Calculated properties

* a Ga dangling bond (backed by three N) with Mg in place of the Ga near the interface of Si3N4 on the polar faces of GaN, 0.6 Å into the GaN from interface 1, the Ga face, (0001), of GaN against Si3N4: TASK (remark: one site in one model; a metastable level in HSE06; the same calculation in HSE06 missed its lab check) (0/-1) charge transition level above the VBM of GaN 3.10 eV
* V_O defect in the interface region of Al2SiO5 on GaN(0001), d = 4.0 Å into a-Al2SiO5 from interface 1 (GaN Ga face (0001) / Al2SiO5), site bonded to 2×Al + 1×Si: r²SCAN (remark: one site in one model; one charge is only metastable; a nearby site is lower; a lower state of another sort isn't counted; includes a wider rearrangement of the stack; a lower structure may be missing; the same calculation in HSE06 missed its lab check) (+2/+1) charge transition level above the VBM of GaN 2.73 eV
* O interstitial defect near the HfO2–GaN(0001) interface, interface 2: N-polar GaN (000-1) vs. amorphous HfO2, site 4.4 Å inside the HfO2, bonded to 3 Hf + 1 O when charged 0, to 4 Hf when charged -2: HISS (remark: one site in one model; a metastable level in HSE06; not converged with the cell's size; the same calculation in HSE06 missed its lab check) (-1/-2) charge transition level above the VBM of GaN 0.95 eV
* N vacancy in the interfacial region of pseudomorphic Al0.5Ga0.5N on GaN(0001), 3.5 Å into the Al0.5Ga0.5N from interface 1, the Ga-face (0001) of GaN against Al0.5Ga0.5N, site bonded to 2 Al + 2 Ga: r²SCAN (remark: one site in one model; a metastable level in HSE06; the same calculation in HSE06 missed its lab check) (+3/+2) charge transition level above the VBM of GaN 0.14 eV, (+2/+1) charge transition level above the VBM of GaN 0.02 eV